Computed values

According to HSE06, an Ag atom occupying a Zn lattice site in Pd7Au3Zn2 in Fmmm, No. 69 (1 in every 6 substituted) has a density of states within about 0.4 eV of the Fermi level of 0.411 states/eV per atom.
According to r2SCAN, HfZrPtTe6 in P3m1, No. 156 has a density of states within about 0.4 eV of the Fermi level of 0.235 states/eV per atom.
At the r2SCAN level, a Cr atom occupying a Fe lattice site in L21 FeCo2Ga (1 in every 8 substituted) shows a density of states within about 0.4 eV of the Fermi level of 0.511 states/eV per atom, a spin polarisation near the Fermi level of -10.81 %, a net spin moment of the cell of 39.44 μB and a largest spin moment on one atom of 2.967 μB.
At the r2SCAN level, an Ir atom occupying a Pt lattice site in Ra2ScPtO6 in Fm-3m, No. 225 (1 in every 4 substituted) (remark: doubtful: the cells may be in different spin or electronic states, so their differences needn't come from the stated change) shows a density of states within about 0.4 eV of the Fermi level of 0.395 states/eV per atom.